Simulation summary

- AlInPAs in Pm: RPBE (remark: doubtful: it includes the strain energy of another functional's geometry) energy of mixing from In2PAs and Al2PAs in the Pm structure 17.14 meV/atom